transition-state theory on optB88-vdW//r2SCAN+rVV10 (no better than guessing on published processes) predicts that the initial uptake of MoO2Cl2 after the inhibitor butyl(dimethylamino)dimethylsilane (100 Pa; a layer with a one-molecule gap in each cell wherever it stays) on clean Mo(110) vs. amorphous SiO<sub>2</sub> with 4.1 OH/nm² (precursor partial pressure 10 Pa) (remark: r2SCAN+rVV10 missed its lab check on sticking probabilities; first steps on ideal surfaces, not a film's selectivity; one patch of a glass that a learned potential made; the slab has a lower form; this approach missed its lab check on selectivity; uptake on Mo(110) is rough; uptake on SiO2 may be too high) has a log10 uptake rate on Mo(110) minus log10 uptake rate on SiO<sub>2</sub> at 250 °C of 4.7 and a log10 uptake rate on Mo(110) minus log10 uptake rate on SiO<sub>2</sub> at 400 °C of 4.7.